Computed values

| crystal | space group | theory | remark | enthalpy of formation [eV atom⁻¹] |
|---|---|---|---|---|
| Ge4SSeTe2 | P-4m2, #115 | LDA | - | 0.0 |
| YCoGa5 | P4/mmm, #123 | BEEF-vdW | - | -0.4 |
| Pt3Cu2 | R-3m, #166 | HSE06 | - | -0.2 |
| Co3CuAl4 | P4/mmm, #123 | WC | doubtful: it includes the strain energy of another functional's geometry | -0.5 |
| MnFe6 | C2/m | HSE06 | not the ground state; doubtful: it relaxed to a cell whose proportions differ from the given one's by over 8% | 0.1 |
| Rb2Ag2HfSe4 | C222, #21 | revTPSS | doubtful: it includes the strain energy of another functional's geometry | -1.0 |
| SnIrSSe3 | Pm | rev-vdW-DF2 | - | -0.3 |
| Hf4V5 | I4/mmm, #139 | r2SCAN | - | 0.1 |
| Cu2AlGaO4 | R-3m, #166 | HSE06 | - | -1.8 |
| ZrTiSn2Se2 | P4mm, #99 | PBEsol | - | -0.8 |
| Y2IrCo | P4/mmm, #123 | revTPSS | - | -0.4 |
| AgZrPd2 | P6_3/mmc, #194 | r2SCAN+SOC | - | -0.4 |
| Ge2SnSiO8 | Pmmm, #47 | r2SCAN | - | -2.0 |
| LiCu3 | Pm-3m, #221 | OFR2 | - | 0.0 |
| C7Si | P-4m2, #115 | r2SCAN | - | 0.3 |
| RbKGeF6 | P312, #149 | PET-MAD-S 1.6 (machine-learned potential) | - | -3.0 |
| C10H10Cl2N2Pd | C2/m, #12 | HSE06 | doubtful: it includes the strain energy of another functional's geometry | -0.1 |
| BaSnScNbO6 | R3m, #160 | SevenNet-0 (machine-learned potential) | - | -2.7 |
| SrAu3Ge | P4/nmm, #129 | GAM | doubtful: it includes the strain energy of another functional's geometry | -0.3 |
| TaWCo6 | I4mm, #107 | PBEsol | - | -0.2 |
| Zr2MoC2 | P-6m2, #187 | HSE06 | doubtful: it includes the strain energy of another functional's geometry | -0.6 |
| Ti4AlPbC2 | P-6m2, #187 | LDA | - | -0.7 |
| ZnCu2Al2Se6 | P1, #1 | PBEsol | - | -0.5 |
| La9Ru2Sn3 | P-3m1 | mBEEF | doubtful: it includes the strain energy of another functional's geometry | -0.6 |